First-principles data

According to HSE06 on r2SCAN geometries, an O atom (neighbours Ga at 1.85 Å (which has 4 O), Zn at 1.98 Å (4 O), In at 2.11 Å (6 O); 2.54 Å from the defect) at an O vacancy holding one H (charge +1; as H on metal; the missing O was bonded to 2 Ga and 1 Zn; nearest metals Ga at 1.9 Å, Ga at 1.9 Å, Zn at 2.3 Å, Zn at 3.6 Å and Zn at 3.7 Å) in amorphous In-Ga-Zn oxide (In:Ga:Zn = 1:4:1) (remark: such values missed their lab check; a learned potential made the glass) has a C_Q(¹⁷O) of 4.91 MHz and an EFG asymmetry parameter η of 0.85.
According to B3LYP-D4/C-PCM with no outer waters, [MoO₂(C₇H₄O₃)(OH)(H₂O)]⁻ in aqueous solution (distorted octahedral, singlet, ligand bound by 1 carboxyl O and 1 phenolic O; ligand, in any protonation state: salicylate) has an O–H bond length of the H with the most positive partial charge of 0.970 Å, a zero-point energy of 369.0 kJ/mol and a CN of Mo of 6.
According to harmonic transition-state theory on RPBE//rev-vdW-DF2, the reaction SiH3Cl* → SiH2Cl* + H* on Si-terminated IrSi(011) (axes b < a < c) precovered with 4.4 PF3 per nm² (lateral cell area: 1.57 nm²) (remark: the reactant is unbound in this method, so this means little) has a log10 of the forward rate constant in s⁻¹ at 200 °C of 3.4, a log10 of the forward rate constant in s⁻¹ at 300 °C of 4.6 and a log10 of the forward rate constant in s⁻¹ at 400 °C of 5.5.
At the HSE06-D3(BJ) on r2SCAN+rVV10 geometries level, a two-layer MoSSe stack with atomic planes Se, Mo, S, S, Mo, Se from bottom to top, in AbA AbA stacking (P_⊥ = 4 GPa, sites bottom → top, anions uppercase) (remark: not checked against measurements; sensitive to the layer spacing, which this method didn't relax) shows a relative enthalpy ΔH with respect to AbA BcB stacking of 269.82 meV per unit cell.